Computed values

Calculations on Ta4V2Ni3Si3 (Amm2) with r²SCAN yield a ΔH$_{f}$ of -0.55 eV/atom. Calculations on Eu1 Se2 Tl1 (R$\bar{3}$m) with r2SCAN+rVV10 yield a ΔH$_{f}$ of -1.36 eV/atom. With r²SCAN, we obtain for Li1 Ni1 O8 Se2 (P$\bar{1}$) a ΔH$_{f}$ of -0.93 eV/atom. With r2SCAN+rVV10, we obtain for Ag1 Rb2 Se4 V1 (Fddd) a ΔH$_{f}$ of -0.98 eV/atom. Calculations on Ag1 O6 Rb1 Ta2 (R3) with r²SCAN yield a ΔH$_{f}$ of -2.52 eV/atom. With optB86b-vdW, we obtain for BaTcSi (P4/nmm) a ΔH$_{f}$ of -0.28 eV/atom. With r2SCAN+U, we obtain for Ca1 Li2 O4 Ti1 (I$\bar{4}$2m) a ΔH$_{f}$ of -2.95 eV/atom. Calculations on Ba1 Ge2 Ni2 (I4/mmm) with r2SCAN+rVV10 yield a ΔH$_{f}$ of -0.50 eV/atom. Calculations on Bi1 Gd5 Pd2 (I4/mcm) with GGA-PBE yield a ΔH$_{f}$ of -0.69 eV/atom. Calculations on C3 Gd2 Mn2 (C2/m) with r²SCAN yield a ΔH$_{f}$ of -0.29 eV/atom. With GGA-PBE, we obtain for Co1 Mg2 Ni3 (P6$_{3}$/mmc) a ΔH$_{f}$ of -0.17 eV/atom. With r2SCANh, we obtain for Li5 O3 Tl1 (P3m1) a ΔH$_{f}$ of -1.71 eV/atom.